{"formula": "Rh2Pt7", "sg": "P-31m", "xc": "MS-PBEl", "remark": "doubtful: it includes the strain energy of another functional's geometry", "enthalpy of formation [eV per atom]": -0.01}